Computed values

1. single In adatom at an A step (with a square microfacet) of Ir(111): transition-state theory on RPBE with r2SCAN+rVV10's prefactor (remark: the same calculation in r2SCAN+rVV10 missed its lab check on barriers; only a scale, as the barrier is under 3 kT) rate per path of hopping on the terrace (25 °C) 2.1e+11 s⁻¹, rate per path of hopping on the terrace (100 °C) 2.9e+11 s⁻¹, rate per path of hopping on the terrace (250 °C) 4.2e+11 s⁻¹, rate per path of hopping on the terrace (400 °C) 5.1e+11 s⁻¹
2. a single Cr adatom at an A step (with a square microfacet) of Pd(111): transition-state theory on PBEsol (remark: the same calculation in r2SCAN+rVV10 missed its lab check on barriers; only a scale, as the barrier is under 3 kT) rate per path of hopping on the terrace (25 °C) 1.1e+11 s⁻¹, rate per path of hopping on the terrace (100 °C) 2e+11 s⁻¹, rate per path of hopping on the terrace (250 °C) 4e+11 s⁻¹, rate per path of hopping on the terrace (400 °C) 5.9e+11 s⁻¹